DFT results

- RbHgICl2 (space group Pmmn): r2SCAN+rVV10 Hg–Cl nearest-neighbor distance 2.52 Å, Hg–I nearest-neighbor distance 2.65 Å, Rb–Cl nearest-neighbor distance 3.45 Å
- AgGa6Al12 (space group R-3): r²SCAN Ga–Al nearest-neighbor distance 2.64 Å, Ag–Al nearest-neighbor distance 2.76 Å
- rhombohedral NaMg₄As₃ (space group R3̄m): r²SCAN Mg–As nearest-neighbor distance 2.56 Å, Na–As nearest-neighbor distance 3.16 Å
- Mg4Ag2Ga5 (space group P2/m): r²SCAN Ag–Ga nearest-neighbor distance 2.67 Å, nearest-neighbour Ga–Ga distance 2.72 Å, Mg–Ag nearest-neighbor distance 2.84 Å
- monoclinic PuBr₅Cl (space group Cm): r2SCAN+rVV10 nearest-neighbour Br–Br distance 2.61 Å, Pu–Br nearest-neighbor distance 2.64 Å, Pu–Cl nearest-neighbor distance 2.70 Å
- monoclinic Sr₄GaBi (space group C2/c): r²SCAN Sr–Ga nearest-neighbor distance 3.29 Å, Sr–Bi nearest-neighbor distance 3.49 Å
- monoclinic Rb₃PaNp₂S₆ (space group C2/m): r2SCAN+rVV10 Pa–S nearest-neighbor distance 2.77 Å, Np–S nearest-neighbor distance 2.83 Å, Rb–S nearest-neighbor distance 3.29 Å
- orthorhombic BaPuO₄ (space group Pbcm): r²SCAN Pu–O nearest-neighbor distance 1.85 Å, Ba–O nearest-neighbor distance 2.72 Å
- orthorhombic ScNiGa₄ (space group Cmcm): r²SCAN Ni–Ga nearest-neighbor distance 2.33 Å, nearest-neighbour Ga–Ga distance 2.62 Å, Sc–Ga nearest-neighbor distance 2.77 Å
- orthorhombic Sr₂Co₅B₄ (space group Fmmm): r²SCAN Co–B nearest-neighbor distance 2.00 Å, Sr–B nearest-neighbor distance 2.89 Å
- triclinic C₉H₇N₅ (space group P1̄): r2SCAN+rVV10 C–H nearest-neighbor distance 1.08 Å, C–N nearest-neighbor distance 1.16 Å, nearest-neighbour N–N distance 1.31 Å, nearest-neighbour C–C distance 1.38 Å
- tetragonal Y₃Mo₂N₆ (space group I4/mmm): r²SCAN Mo–N nearest-neighbor distance 1.94 Å, Y–N nearest-neighbor distance 2.23 Å
- trigonal RuRh (space group P3̄m1): r²SCAN nearest-neighbour Ru–Ru distance 2.59 Å, Ru–Rh nearest-neighbor distance 2.65 Å
- CaCu6Sb2 (space group P4/mmm): r²SCAN nearest-neighbour Cu–Cu distance 2.48 Å, Cu–Sb nearest-neighbor distance 2.59 Å, Ca–Sb nearest-neighbor distance 3.37 Å
- orthorhombic MoO(PO₄) (space group Pnma): r2SCAN+U P–O nearest-neighbor distance 1.53 Å, Mo–O nearest-neighbor distance 1.69 Å
- tetragonal CaLaSn₆ (space group P4/mmm): r²SCAN Ca–Sn nearest-neighbor distance 3.34 Å, nearest-neighbour Sn–Sn distance 3.34 Å, La–Sn nearest-neighbor distance 3.37 Å